Simulation summary

compound  space group  system  theory  result
Ge2 S1 Se1  P21/m, No. 11  two-dimensional (2D) nanosheet, thickness of 2 layers  LDA  energy of cleavage 0.46 J/m2
Ge5 Hf1 N4 O6  Cm, No. 8  -  MACE-MPA-0+D3(BJ) (machine-learned potential)  ΔHf -1.26 eV/atom